Simulation summary

Calculations on Ti3Cu4 (I4/mmm) (+1% uniaxial strain along [001]) with MACE-MPA-0 (machine-learned potential) yield an energy relative to the unstrained structure of 0.528 meV atom⁻¹ and a uniaxial normal stress (compression negative) of 1.158 GPa.

With r2SCAN, we obtain for monoclinic V₂TiMoSi₄ (Pm) a formation energy per atom of -0.5 eV per atom.

Calculations on LiAgTa2Se6 (R3) with LDA yield a conduction-band effective mass of 0.35 m_e.

With r2SCAN, we obtain for hexagonal Cr₂GaB (P6₃/mmc) a computed band-gap energy of 0.0 eV.

Calculations on Rb2LuSbTe4 (P2/m) with PBEsol (remark: without LO-TO splitting) yield an ω_max(Γ) of 152 cm^-1.

With r2SCAN, we obtain for L12 HfPt₃ (-2.25% biaxial (001) strain at constant perpendicular cell length) a computed band-gap energy of 0.0 eV.

Calculations on trigonal CsLiCdS₂ (P3m1) with PBEsol yield a V/N of 25 A^3/atom.

Calculations on CrB-type ScSi (Cmcm) (at 5 GPa) with HSE06 (remark: without LO-TO splitting) yield an ω_max(Γ) of 427 cm^-1.

Calculations on orthorhombic HfTa₂W₃ (Amm2) (at the lattice parameters of TiTa₂W₃) with r2SCAN yield an electron-phonon coupling strength λ of 0.580 and an electron MFP at 300 K of 6.482 nm.

With SOGGA, we obtain for In2GaAsPSb (Cm) (+2.25% shear strain between [100] and [010]) an energy relative to the unstrained structure of 0.959 meV atom⁻¹ and a shear stress τ of 0.508 GPa.

Calculations on rhombohedral Sn₂ScSbS₅ (R3m) with r2SCAN+rVV10 yield a V/N of 25 A^3/atom.

Calculations on TaH (Cccm) with r2SCAN yield an electron-phonon coupling strength λ of 0.288 and an electron MFP at 300 K of 16.40 nm.